{"compound": "Ti₂Fe₂IrRhAl₂", "space_group": "#115", "system": "neutral antisite titanium on the rhodium sublattice, relative to the pure elements, supercell of 32 atoms", "method": "MS1", "remark": "doubtful: it includes the strain energy of another functional's geometry", "formation energy [eV]": 3.8}
{"compound": "BaInCrF₆", "space_group": "#156", "system": "neutral chromium vacancy, cell size N_atoms = 54", "method": "DD-r²SCANH", "largest local spin magnetic moment μ_spin [μ_B]": 2.888}
{"compound": "Ba2PdAu3Ga4", "space_group": "P-4m2", "system": "neutral Ba vacancy, 30-atom cell", "method": "HSE06", "D(E) averaged from about 0.4 eV below to about 0.4 eV above EF [states/eV per atom]": 0.436}
{"compound": "CdHgZnS3", "space_group": "P3m1", "system": "neutral F interstitial, 24-atom cell", "method": "HSE06", "calculated width of the largest electronic gap close to EF [eV]": 1.648, "calculated HOMO-LUMO gap [eV]": 0.000}
{"compound": "BaRhPt₂Ga₄", "space_group": "#166", "system": "substitutional copper on the rhodium site, substitution level 1/4", "method": "BEEF-vdW", "D(E) averaged from about 0.4 eV below to about 0.4 eV above EF [states/eV per atom]": 0.410}
{"compound": "(001)-oriented LuNiAl₂ surface", "space_group": "#63", "system": "13.5 Å thick", "method": "r²SCAN+rVV10", "vacuum work function [eV]": 4.1}
{"compound": "Ba₂Au₃Sn₄Ge", "space_group": "#115", "system": "neutral barium vacancy, cell size N_atoms = 30", "method": "r²SCAN+D3(BJ)+SOC", "D(E) averaged from about 0.4 eV below to about 0.4 eV above EF [states/eV per atom]": 0.397}
{"compound": "NaMnCl3", "space_group": "R-3", "method": "HSE06", "a [Å]": 6.628, "unit cell dimension c [Å]": 18.75, "mass per unit volume [g/cm3]": 2.575, "average nearest-neighbor distance ⟨dNN⟩ [Å]": 2.575, "minimum atomic pair distance r_min [Å]": 2.530, "experimental value": "a = 6.591, c = 18.627 Å (ilmenite type, single crystal, single-crystal X-ray diffraction), density = 2.62 g/cm³ (ilmenite type, 293 K, immersion in toluene)"}